Simulation summary

Within r2SCAN meta-GGA, the F–vacancy complex (F_O–V_O) in cubic Sc2O3 (in the lowest form on its migration path) (remark: the pair may not be bound; a rival form or path lies close; not checked against measurements) is found to have a lowest eigenvalue of the elastic dipole tensor in charge state +3, with the Fermi level at the VBM (positive for lattice expansion) of 2.5 eV, an intermediate principal value of the elastic dipole tensor (positive = expansive) for charge state +3, Fermi level at the VBM of 6.4 eV and an elastic dipole tensor, max. principal value (q = +3, E_F at VBM, > 0 for expansion) of 8.8 eV. A Zn atom (in C2H5Zn; bonded to C, and to 2 O of the surface) of reacted ZnEt2 (split into C2H5Zn (on O) and C2H5 (on Zn)) on hydroxylated wurtzite ZnO(0001) with a bridging OH density of 5.6 × 10¹⁴ cm⁻² (coverage 0.92 per nm²) was studied in r2SCAN ΔSCF on r2SCAN+rVV10 geometries (remark: its lab check passed, but had no case like this; the slab has an unscreened polarization field; the slab's own field lowers the top's lines by roughly 0.2 eV against the substrate's; its calibration, in a metal, may not carry over; other products may be lower), where its Zn 2p3/2 core-level binding energy (CLBE, from the surface's pre-adsorption vacuum level, aligned to one measured peak) equals 1024.80 eV. A C atom (bonded to O and 2 C) of intact adsorbed hexafluoroacetylacetone (enol) on bare GaN(10-10) (coverage 1.01 per nm²) was studied in r2SCAN on r2SCAN+rVV10 geometries (remark: at best metastable, as a reacted form is lower), where its ground-state Bader charge of C equals 0.80 e. the formation of CH3CH(CH3)O* and H* from CH3CH(CH3)OH* on the Ru(0001) slab with Cp preadsorbed at a surface density of 1.9 nm⁻² (1.59 nm² cell) was studied in harmonic transition-state theory on rev-vdW-DF2 (remark: this method missed its lab check on clean surfaces' barriers; any barrier to entering the layer is left out; may be too fast, as any rise to the separated fragments isn't counted), where its log10 of the reactive uptake coefficient at 300 °C, excluding site blocking by the layer equals -1.0. Within DFT (PBEsol), Ag migration by the interstitial mechanism in CaF2 (space group Fm-3m) (path: the lowest for long-range travel, charge +1) (remark: depends on the cell's size; an unconfirmed saddle; not checked against measurements) is found to have a minimum eigenvalue of ΔP_ij = P_ij(saddle) − ⟨P_ij(ground state)⟩, averaged over orientations, P being the elastic dipole tensor (positive for expansion) of -0.9 eV, a middle eigenvalue of ΔP = P_saddle − ⟨P_ground state⟩, with ⟨ ⟩ the average over orientations (positive for lattice expansion) of 7.8 eV and a highest principal value of the activation elastic dipole tensor (saddle point minus orientation-averaged ground state, positive for expansion) of 11.9 eV. The recoil ejection of WF2 from the surface of initially bare W(110), then modified (added F: 4.7 per nm²) (kick along the outward normal to the group WF2 as a whole with ligands that it shared with its neighbours, which has 10 W-W and 3 F-W bonds to the surface and whose W lies 1.52 Å below the highest atom, 0.85 nm² cell at 0 K) was studied in PBEsol on r2SCAN geometries (remark: the same calculation in r2SCAN missed its lab check on differences between elements' cohesive energies), where its unrelaxed binding energy of WF2 (cost of removal as a neutral unit, all atoms fixed) equals 13.88 eV. An O atom (bonded to 1 In and 2 Ga at 1.84 to 2.10 Å) (the higher in coupling of 2 such) in amorphous InGaZnO_x (In/Ga/Zn molar ratio 2/3/1) (defect-free, quenched sample 4) was studied in r2SCAN with semicore states (remark: such values missed their lab check; a learned potential made the glass), where its oxygen-17 quadrupolar coupling C_Q equals 4.62 MHz. Within r2SCAN+rVV10, Fe_3 on the α-cristobalite SiO2(101) surface, surface F concentration 4.9 nm⁻² (lowest heaped or upright form) is found to have a minimum Fe–Fe distance within the cluster of 2.23 Å, a minimum distance to surface O atoms of 2.02 Å, a Q_Bader of the cluster of 1.02 e, a net spin magnetization of the cluster by Hirshfeld partitioning of 9.8 μ_B and an adhesion energy relative to the free cluster frozen in its supported geometry (positive = bound) of 0.95 eV. the product complex of the gas-phase silylation Mo(CH2CHCH2)Cp(CO)2 + SiH2Cl2 → Mo(SiHCl2)Cp(CO)2 + CH3CHCH2 (singlet) was studied in ωB97M-V//ωB97X-D3(BJ) (remark: not checked against measurements), where its 298 K enthalpy referenced to the isolated reactants equals -67.3 kJ mol⁻¹. Within r2SCAN meta-GGA, Bi-substituted GaN (P63mc, N-site dopant fraction 6.25%, dopant concentration 2.7×10²¹ cm⁻³) (periodic array of neutral dopants, at the undoped r2SCAN lattice, no spin-orbit coupling) (remark: not checked against measurements; the doped cell is a semimetal) is found to have a conduction band velocity renormalization v/v_undoped at the nominal Fermi level for one electron per dopant (corrected for Brillouin-zone folding) of 0.95, a spectral weight retained by the unfolded CB at the energy that one electron per dopant would fill it to of 55 %, a Bi character of the CB (at E_F for 1 e⁻ per dopant) of 0.5 % and a projected weight of the undoped conduction band on the atom to be replaced, at the level one electron per dopant would reach of 4.1 %. Zr segregated at the Σ9 (221)[1-10] symmetric tilt grain boundary in fcc Rh (substituting for Rh 1.7 Å from the boundary plane, one solute atom per 0.87 nm²) was studied in r2SCAN meta-GGA (remark: this method missed its lab check), where its segregation energy relative to a substitutional site in bulk Rh (negative = favorable segregation) equals -0.10 eV. Within HSE06 ΔSCF on r2SCAN geometries, a Ga atom (neighbours O at 1.91, 1.96, 1.97, 1.98 and 2.18 Å; H at 1.76 Å; nearest metal Zn at 2.91 Å; 1.76 Å from the defect) at interstitial H (charge -1; as H on metal; nearest metals Ga at 1.8 Å, In at 1.9 Å, Zn at 3.0 Å, In at 3.4 Å and In at 3.4 Å) in amorphous InGaZnO_x (In/Ga/Zn molar ratio 3/1/1) (remark: not checked against measurements; a learned potential made the glass; usually not the lowest form at this charge; without the cell's charged background, about 0.2 eV higher per unit of positive charge) is found to have a Ga 2p core-level binding energy shift relative to the Ga average in the defect-free film of -0.22 eV. Li on Mg's site next to N on O's site in MgO (space group Fm-3m) (in its lowest form at each charge) was studied in HSE06 hybrid DFT (remark: not checked against measurements), where its defect relaxation volume for q = 0 equals 2.7 Å3. Within HSE06 on r2SCAN geometries, a Zn atom (bonded to 3 O and 1 H; to 4 O without the defect; 1.83 Å from the defect) at an O vacancy holding one H (charge +1; as H on metal; the missing O was bonded to 1 Ga and 3 Zn; nearest metals Zn at 1.9 Å, Zn at 1.9 Å, Ga at 2.0 Å, Zn at 2.4 Å and Zn at 3.7 Å) in a-Ga-Zn-O (cation ratio Ga:Zn = 1:1) (remark: such values missed their lab check; a learned potential made the glass) is found to have a C_Q(⁶⁷Zn) of 25.0 MHz. Si on Hf's site next to W on Hf's site in HfZrO4 (space group Pc) (polar orthorhombic phase, Hf and Zr in alternate (001) planes, charge 0, spin 1, about C1 symmetry, nucleus: Hf with 7 O at 2.03 to 2.30 Å, 3.74 Å from the atom with the most spin) was studied in HSE06 hybrid DFT, where its Voronoi spin population of the atom equals 0.011 electrons and its integrated d spin density inside the atomic PAW sphere equals 0.011 electrons. the activated complex in the gas-phase protolytic reaction between GaFI2 and HI that yields GaI3 and HF (singlet path) was studied in ωB97X-D3(BJ), where its bond-breaking Ga···F distance equals 1.86 Å, its Mayer bond order of the breaking Ga–F bond equals 0.70, its bond-breaking H···I distance equals 1.73 Å, its Mayer bond order of the breaking H–I bond equals 0.74, its distance between the Ga and I atoms of the bond being made equals 2.74 Å and its MBO(Ga···I) for the bond being formed equals 0.52. CoCp(CO)2 adsorbed on Si0.5Ge0.5(100), with OH on each dimer's Si and H on its Ge, on alternate sides of the row (coverage 0.82 per nm², intact) was studied in rev-vdW-DF2//r2SCAN+rVV10 (remark: not checked against measurements; one random arrangement of the alloy), where its adsorption energy, defined as E(adsorbate/surface) − E(surface) − E(free adsorbate) equals -0.63 eV. An interstitial Ni atom (Ni_i) in monoclinic HfO2 (net spin 0 μB at charge 0 and 1 μB at charge -1) was studied in HISS (remark: a lower electronic state was found; one charge is never the lowest (negative U); the host also self-traps holes; such values missed their lab check), where its photoluminescence linewidth at 0 K for recombination of a valence-band hole with the defect in charge state -1 equals 0.57 eV. O on P's site in InAlP2 (space group P-4m2) (in the growth that favours it most, with chemical potentials relative to the elements of -5.02 eV for O and -0.76 eV for P) was studied in r2SCAN with HSE06 band edges (remark: not checked against measurements), where its formation energy E_f of the defect with charge +1 for a Fermi level at the top of the valence band equals 1.79 eV, its formation energy E_f of the defect with charge 0 for a Fermi level at the top of the valence band equals 2.92 eV, its formation energy E_f of the defect with charge -1 for a Fermi level at the top of the valence band equals 3.87 eV and its defect formation enthalpy with the Fermi energy at midgap equals 2.74 eV. Within HSE06 (relaxed in HSE06), a substitutional fluorine impurity (F_O) in an amorphous oxide of In and Zn in the atomic ratio 1:3 (at an O site originally bonded to Zn at 2.02 Å, In at 2.11 Å, In at 2.11 Å, In at 2.45 Å) (remark: a learned potential made the glass; not checked against measurements; one site in one model) is found to have a Fermi level, counted upwards from the conduction band minimum, at which the ion takes two electrons and parts into a neutral O vacancy and a distant ion (charge +1) of 0.98 eV. Within r2SCAN molecular dynamics, one impact of a neutral 5 eV Cl atom on rearranged form of amorphous Si3N4 with NH2 and NH (incident along the normal, on a line that passes 1.12 Å from N 4.2 Å below the top and 0.41 Å from Si 5.2 Å below the top, slab at 0 K) (remark: not checked against measurements; one trajectory, not a mean; a learned potential made the glass) is found to have an energy along the normal that the reflected Cl lacks to escape of 0.43 eV and a lateral kinetic energy of the reflected Cl (as it comes clear) of 0.2 eV. 2H-WSe2 (P63/mmc) substitutionally doped with sulfur to 6.7×10²⁰ cm⁻³ (2.08% of the selenium sites) (bulk layered crystal, periodic array of neutral dopants, at the undoped r2SCAN+rVV10 lattice, no spin-orbit coupling) was studied in r2SCAN on r2SCAN+rVV10 geometries (remark: not checked against measurements), where its cell volume times rms matrix element of the dopant potential between conduction states separated by 0.64 Å⁻¹ and lying 0.01 eV from the band edge equals 6 eV Å³. a shorted capacitor of polar (Pca21) Hf0.5Zr0.5O2 (001) between Si-ended CoSi2(001) electrodes (8 cation planes thick, ordered alloy, fluorite-type CoSi2 strained to fit the film, abrupt single-domain model, polarization counted from cubic fluorite, with 1 O added for each outermost cation at its top interface, polarized away from the top interface) was studied in LDA on r2SCAN+rVV10 geometries (remark: not checked against measurements; the electrode is strained by up to 5.1%), where its out-of-plane internal field E_int in the film (positive if parallel to the polarization) equals 0.3 MV/cm. Within HSE06 hybrid DFT, a Ge dangling bond (backed by two Ge and one O) with Al in place of the Ge near the interface of GeO2 on Ge(001) (0.8 Å into the Ge from interface 1) (remark: one site in one model; the defect moves or rebonds away from this site) is found to have a net spin magnetic moment in charge state -1 of 1 μ_B, a nearest-neighbor distance of the Al atom, to O, charge state -1 of 1.701 Å, an IAO charge on the aluminum atom (q = -1) of 0.94 e and a maximum on-site spin moment from Hirshfeld partitioning, on Ge, charge state -1 of 0.11 μ_B.